Computed values

monoclinic Ir2Te6W (space group C2/c) by r²SCAN+rVV10 -> layer exfoliation energy 20.9 meV/Å^2